First-principles data

With PBEsol at r²SCAN's lattice, we obtain for an O self-interstitial adjacent to substitutional W on the Hf site in ZrHfO4 in Pc (polar orthorhombic phase, Hf and Zr in alternate (001) planes, charge 0, at a 3-fold site of O, C1 symmetry, local vibrational mode: the highest of 2, mainly a stretch of W-O) (remark: its lab check passed, but had no case like this) a harmonic wavenumber of 823 cm-1. Calculations on a neutral Si atom on As's site in clean (110)-oriented AlAs surface (1.36 nm² slab cell) with r²SCAN+rVV10 (remark: this method missed its lab check) yield a segregation energy from the sixth atomic layer to the top atomic layer (negative if favourable) of -0.51 eV, a segregation energy from the sixth atomic layer to the third atomic layer (negative if favourable) of -0.11 eV and a segregation energy from the sixth atomic layer to the fourth atomic layer (negative if favourable) of -0.04 eV.